| Crystal | Symmetry | Case | Theory | Resistivity ρ at 300 K [micro-ohm cm] |
|---|---|---|---|---|
| tetragonal V2PdCu | P4/mmm | at the lattice parameters of V2NiCu | DFT (r2SCAN) | 18.9 |
| cubic IrLiIn2 | Fm-3m | at the lattice parameters of IrRhIn2 | DFT-PBEsol | 8.3 |